Simulation summary

HSE06 predicts that C8H14B2F8N2 (space group P21/c) has a calculated Eg^dir of 4.59 eV and a calculated Eg (with SOC) of 4.59 eV. r²SCAN gives AuCo2Y6 (space group Immm) a shortest Co–Co bond length of 2.17 Å, a shortest Y–Co bond length of 2.78 Å and a shortest Y–Au bond length of 3.03 Å. r²SCAN predicts that La12Co2Ir5 (space group C2/m) has a mean atomic volume of 29 Å³/atom. r2SCAN+rVV10 gives PaLa2Tl2S6 (space group C2/m) an electron density-of-states effective mass of 3.1 mₑ, a 300 K effective density of conduction-band states NC of 1.4e+20 cm⁻³, a splitting between the lowest CB and the next like-spin CB of 0.00 eV, an energy of the opposite-spin conduction band minimum above the CBM of 0.09 eV, a hole effective mass of 33 mₑ and a density of states effective mass of holes of 9.3 mₑ. r²SCAN predicts that Y2AlSe (space group Cmcm) (remark: metallic, and in good metals electrons carry most of the heat) has a bulk/shear modulus ratio of 1.61, a longitudinal speed of sound of 5.31 km/s, a S-wave velocity VS of 3.09 km/s, an average sound velocity of 3.43 km/s, a θ_Debye of 351 K and a minimum lattice thermal conductivity of 0.76 W/m·K. r²SCAN predicts that Y2GaSn (space group P21/m) has a bulk modulus B0 of 72 GPa. r²SCAN gives Pt5Cu6Ag (space group Cmmm) a CIELAB lightness L* of 81, an a* (CIELAB colour) of 3, a CIE b* of 2 and a metric chroma C*ab of 3. r2SCAN+rVV10 gives ScY3Te4 (space group Cmmm) a Bader partial charge averaged over Y sites of 1.63 e, a Bader partial charge averaged over Sc sites of 1.49 e and a Bader partial charge averaged over Te sites of -1.59 e.